Computed values

Formula & Space group & System & Functional & Remark & Result \\
\hline
RuSi & Pm-3m, cubic & vacancy-mediated migration of Co, Ru-site substitutional–vacancy pair, vacancy also on the Ru site & r²SCAN & - & Q_Bader(Co), lowest-energy state -0.42 e; Co magnetic moment in the lowest-energy configuration 0 μB; ground-state relaxation volume -9.0 Å³; closest Co-Si contact in the lowest-energy structure 2.44 Å; closest Co-Ru contact in the lowest-energy structure 2.86 Å \\
single Co interstitial in H-free a-SiOC containing 9% C & - & charge +2 e, most stable site in each amorphous cell, cell-averaged & r²SCAN & the glass is a bond-switching model & net atomic charge of Co from Bader analysis 1.42 e; net magnetic moment (spin) 3 μB \\